First-principles data

* HfO2(001) (monoclinic, hydroxylated, bridging OH at 7.6 nm⁻²), O atom (in MoO2; bonded to Mo) of the adsorbed product of the step O-H* + O-MoO2Cl* → (O)2MoO2* + HCl (earlier: MoO2Cl2 binds at O-H and loses Cl as HCl), adsorbed at an areal density of 0.95/nm²: r²SCAN ΔSCF on r²SCAN+rVV10 geometries (remark: its lab check passed, but had no case like this; the product may have lower forms) O 1s binding energy (referenced to the vacuum level of the adsorbate-free surface, calibrated to one measured line) 535.78 eV, ΔEB(O 1s) relative to the substrate line 0.48 eV, initial-state O 1s chemical shift referenced to the substrate signal 0.74 eV, ΔBE_final(O 1s) vs. substrate peak -0.26 eV
* low-cristobalite SiO2 (101) facet terminated by single silanols at 4.9/nm², O atom (in CHCuO2; bonded to C and Cu; one of 2 alike) of the adsorbed product of the step O-Cu(hfac)* + HCOOH → O-Cu(O2CH)* + Hhfac (earlier: Cu(hfac)2 binds at O-H and loses hfac as Hhfac), adsorbed at an areal density of 0.61/nm²: PBEsol ΔSCF on r²SCAN+rVV10 geometries (remark: its lab check passed, but had no case like this; the product may have lower forms) O 1s binding energy (referenced to the vacuum level of the adsorbate-free surface, calibrated to one measured line) 537.89 eV, ΔEB(O 1s) relative to the substrate line -0.05 eV